First-principles data

| Formula | System | Theory | Remark | Bader partial charge of boron at the transition state of the lowest-activation-energy hop [e] | Bader atomic volume of B at the saddle point of the lowest-barrier jump [Å^3] | Magnetic moment of B at the saddle point of the lowest-barrier hop [μ_B] | d_min(B–X), X = any atom, at the lowest-energy-barrier saddle point [Å] |
|---|---|---|---|---|---|---|---|
| B atom dissolved interstitially in amorphous Ru70Ta30 | largest-void insertion with ionic relaxation, mean of the per-site values | r2SCAN | a learned potential made the glass | -0.22 | 7.9 | 0 | 2.00 |